DFT results

| Formula | Symmetry | System | Method | Electron affinity (EA) [eV] |
|---|---|---|---|---|
| 9R-BaMnO3 (10-14) | R-3m | outermost layer a half layer of O, subsurface Mn, from the bulk band edges | r2SCAN+U | 3.75 |